InGaZnO4 quenched into the amorphous state at 3 K ps⁻¹, O atom (bonded to 4 In and 1 Zn; 2.74 Å from the defect) at an O vacancy holding one H (charge -1; as H on metal; the missing O was bonded to 2 In and 1 Ga; nearest metals Ga at 1.5 Å, In at 1.8 Å, In at 2.3 Å, Zn at 3.1 Å and Zn at 3.2 Å)
functional: LAK on r²SCAN geometries
remark: such values missed their lab check; a learned potential made the glass; it may ionize in a larger cell; metals trap two of the electrons, and in HSE06 such forms are almost never as stable as charge +1
NQCC C_Q for ¹⁷O: 2.51 MHz

amorphous In-Zn-O with In:Zn = 5:1, O atom (bonded to 4 In at 2.10 to 2.35 Å), pristine, quenched model 1
functional: LAK on r²SCAN geometries
remark: such values missed their lab check; a learned potential made the glass
NQCC C_Q for ¹⁷O: -2.90 MHz